crystal; symmetry; functional; remark; formation energy per atom [eV/atom]
F6 H1 Pd1; C2/m; r2SCAN+D3(BJ); -; -1.23
Ba1 Hg4 Sr2; Immm; TM; doubtful: it includes the strain energy of another functional's geometry; -0.48